Calculated properties

SG4 predicts that CuIn3Sb2Te2 (P-4m2, tetragonal) has a volume of 32.0 Å³ per atom. DFT (PBEsol) gives FeNi9Zn2 (P4/mmm, tetragonal) (P = 7.5 GPa) a volume of 10.4 Å³ per atom.